LaCuNb$_{2}$O$_{7}$Cl (P4/mmm, no. 123) by DFT (r2SCAN) -> mean density of states in a window of roughly ±0.4 eV centred on E$_{F}$ 0.054 states/eV per atom, spin polarisation near the Fermi level -61.43 %, maximum spin magnetic moment on a single atom 0.658 Bohr magnetons
Rb2CsNbO4 (I-4) by DFT-PBEsol -> density ρ 3.863 g cm⁻³, average nearest-neighbor distance 2.215 Å